DFT results

* TiSn3O8 (Immm), substitutional vanadium on the tin site, Wyck. 2b, frac. coords. 0 0.5 0.5: DFT-HSE06 300 K emission peak width (FWHM) for capture of a VBM hole by the -1 charge state 0.67 eV